{"compound": "orthorhombic CH4N2Se", "space_group": "Pmc21, #26", "system": "sheared by +1.8% between the [100] and [001] axes", "method": "HSE06+D3", "average nearest-neighbour interatomic distance [Å]": 1.160, "shortest H nearest-neighbour distance [Å]": 1.012, "longest center-to-vertex distance in the H coordination polyhedron [Å]": 1.017}